| Compound | Space group | Case | Method | Calculated band gap Eg [eV] |
|---|---|---|---|---|
| MgVCo₂ intermetallic | P4/mmm, #123 | (110)-oriented surface, 8.1 Å thin film | PBEsol+DMFT | 0.00 |
| MgZr₃Ru₄ intermetallic | C2/m, #12 | - | SOGGA | 0.00 |